Al at the Σ5 (310)[001] symmetric tilt boundary in body-centred cubic W (on W sites, solute coverage 6.3 atoms/nm²) was studied in DFT (r2SCAN) (remark: the solute changed the boundary's structure), where its d_min(Al-W) equals 2.56 angstrom, its shortest Al–Al interatomic distance equals 3.17 angstrom and its change in grain boundary normal expansion with respect to the clean boundary equals -0.29 angstrom.